Calculated properties

Calculations on Si diffusion via the O–Si⁴⁺–O path at the +0.7%-strained SiO₂/Si(001) interface (model A, hop around site 18, ∠Si–O–Si = 144° and 154°) with HSE06 (CP2K, on relaxed structures, auxiliary basis: admm-tz2p) yield a migration barrier of 1.99 eV.